Computed values

1. MnFe4Ni(010) surface (space group Amm2), slab thickness = 7.1 Å: DFT-PBEsol D(E) averaged from about 0.2 eV below to about 0.2 eV above E_F 1.313 states/eV per atom, degree of spin polarisation around E_F -21.61 %, maximum spin magnetic moment on a single atom 3.754 Bohr magnetons
2. ordered Sn0.5Ge0.5 (space group R-3m): MS1 D(E) averaged from about 0.4 eV below to about 0.4 eV above E_F 0.115 states/eV per atom
3. Y3Fe2Ge7 (space group P2/m), Si_Ge (site 4 of 4), 1/14 substitution: DFT-r2SCAN energy of substitution -0.16 eV
4. VP(110) surface (space group I41md), slab thickness = 13.3 Å: TASK E_vac − E_F 3.79 eV